r²SCAN with semicore states run on amorphous InGaZnO4 of low density (4.75 g/cm³), Ga atom (bonded to 4 O at 1.78 to 1.89 Å), defect-free, quenched sample 6 (remark: such values missed their lab check; a learned potential made the glass) finished: ⁷¹Ga QCC (C_Q) = -20.5 MHz
HSE06 on r²SCAN geometries run on am-Ga2O3, Ga atom (bonded to 4 O at 1.82 to 1.88 Å) (the 3rd highest in coupling of 3 such), defect-free, quenched sample 4 (remark: such values missed their lab check; a learned potential made the glass) finished: ⁷¹Ga QCC (C_Q) = -15.2 MHz